At the HSE06 level, tetragonal GeRh2SiSr [#129] shows a bulk modulus of 126 GPa.